| formula | symmetry | theory | result |
|---|---|---|---|
| Hf2Si3C5 | R3m | r²SCAN | electron effective mass 0.78 m_e |
| Mg2GeHfO6 | R3 | PBE0@PBE | calculated lowest direct band-gap energy E_dir 6.631 eV |